According to LDA, trigonal Mg2Zn4SSe5 (space group P3m1, No. 156) (remark: doubtful: it includes the strain energy of another functional's geometry) has an E_f of -0.86 eV per atom.

At the HSE06 level, silver-site cadmium (Cd_Ag) in monoclinic AgIBr2 (space group C2/m, No. 12) (1-in-8 replacement) shows a substitution energy of -0.31 eV.

According to r2SCAN, cubic TiRuIrAl (space group F-43m, No. 216) has a unit-cell parameter a of 6.061 Å, a D_calc of 10.98 g/cm^3, a mean nearest-neighbour distance of 2.624 Å and a minimum distance between any two atoms of 2.624 Å.

According to OFR2, a neutral yttrium-on-tin antisite defect (Y_Sn) in trigonal Y6CoSn2 (space group P31m, No. 157) (27-atom cell, chemical potentials of the pure elements) (remark: doubtful: it includes the strain energy of another functional's geometry) has a defect formation enthalpy ΔHf of 2.24 eV.